Calculated properties

Compound & Space group & System & Functional & Remark & Cell volume per atom [Å³ per atom] \\
\hline
C$_{16}$H$_{20}$S$_2$ & P$\bar{1}$ & pressurized to 2 GPa & vdW-DF3-opt2 & - & 8 \\
TaCoNiGa & F$\bar{4}$3m & - & HSE12s & doubtful: a missing or small moment may come from starting with too little spin, or none & 13 \\
MnPtTe & R3m & -1.5% uniaxial strain along [1-100] & r2SCAN & - & 21 \\
WRuIr$_2$O$_8$ & Cmm2 & +1% [100] uniaxial strain & LDA & - & 11 \\
Ti$_8$C$_2$N$_3$ & C2/m & -0.75% equibiaxial strain in (001) & PET-OMat-S (machine-learned potential) & - & 12 \\
AuNiCo$_6$In$_4$ & P3m1 & - & MACE-MPA-0 (machine-learned potential) & - & 15 \\
Zr$_4$Pd$_5$In & P4/mmm & +2% [110] uniaxial strain & MACE-MPA-0 (machine-learned potential) & - & 19 \\
Na$_2$La$_2$SbCl$_5$ & I4/mmm & - & PET-OMat-S+D3(BJ) (machine-learned potential) & - & 33 \\